Computed values

TASK predicts that tetragonal Ga4CO4 [No. 82] (uniaxial [110] strain of +1.5%, laterally clamped) has a calculated band-gap energy of 3.5 eV.
optB88-vdW predicts that CrFe2ScN [P4/mmm] (on the lattice of MoFe2ScN) has a calculated band-gap energy of 0.0 eV.